First-principles data

MACE-MPA-0 (machine-learned potential) gives CsCrTe2 [#160] (-0.5% biaxial strain in the (0001) plane) an average volume per atom of 33.4 Å^3/atom.